N on O's site next to a vacancy of Al in rhombohedral LaAlO3 (R-3c) (in its lowest form at each charge) was studied in DD-r²SCAN (remark: rough, as the host's stress is far from linear; the pair may not be bound; not checked against measurements), where its linear pressure coefficient of ε(+1/-3) − E_VBM equals 9 meV/GPa and its pressure coefficient of the energy separation from the (+1/-3) level up to the CBM equals -18 meV/GPa.